Calculated properties

Formula & Symmetry & Theory & Result \\
\hline
UMg$_{2}$Rb$_{3}$Se$_{6}$ & C2/m & r2SCAN+rVV10 & d$_{NN}$(U–Se) 2.77 Å; d$_{NN}$(Mg–Se) 2.79 Å; d$_{NN}$(Rb–Se) 3.38 Å \\
C$_{8}$H$_{16}$N$_{2}$S$_{4}$ & P2$_{1}$/c & r2SCAN+rVV10 & d$_{NN}$(C–H) 1.09 Å; d$_{NN}$(C–N) 1.34 Å; d$_{NN}$(C–S) 1.67 Å \\